When the La_{Hf}–Nb_{Hf} complex in baddeleyite-type hafnium oxide (charge state -1, total spin 1/2, approximate point group C1) is calculated with PBEsol on HSE06 geometries, the net spin magnetization summed over all Hf sites is 0.09 electrons, the net spin magnetization summed over all La sites is 0.00 electrons, the net spin magnetization summed over all Nb sites is 0.67 electrons and the net spin magnetization summed over all O sites is 0.24 electrons.